Simulation summary

crystal; case; method; density of states N(E) averaged over approximately EF ± 0.2 eV [states/eV per atom]
Ca2YZn3; (110) film, about 8 Å thick; r2SCAN meta-GGA; 0.907